DFT results

amorphous InGaZnO$_{4}$ with a low mass density of 5.24 g cm⁻³, O atom (bonded to 1 In, 1 Ga and 1 Zn; 3.38 Å from the defect) at an O vacancy (charge 0; the missing O was bonded to 2 In and 2 Zn; nearest metals In at 1.5 Å, Zn at 2.3 Å, In at 2.3 Å, Zn at 3.3 Å and Ga at 3.4 Å)
functional: HSE06 on r2SCAN geometries
remark: such values missed their lab check; a learned potential made the glass
quadrupole coupling C_Q of ¹⁷O: 6.28 MHz